Task: estimate the r²SCAN result for VSrTlO4 in P2_12_12_1.
Answer: powder d 0.12 pm/V, largest d with pump and harmonic polarised alike 0.16 pm/V and Miller ratio 0.004 pm/V

Task: estimate the r²SCAN result for SnInO2F in P4mm.
Answer: powder d 5.50 pm/V, largest d with pump and harmonic polarised alike 12.6 pm/V and Miller ratio 0.129 pm/V

Task: estimate the r²SCAN result for BaB5O7F3 in Cmc2_1.
Answer: powder d 0.80 pm/V, largest d with pump and harmonic polarised alike 1.17 pm/V and Miller ratio 0.346 pm/V

Task: estimate the r²SCAN result for La4O4SeS2 in Amm2.
Answer: powder d 6.93 pm/V, largest d with pump and harmonic polarised alike 12.3 pm/V and Miller ratio 0.070 pm/V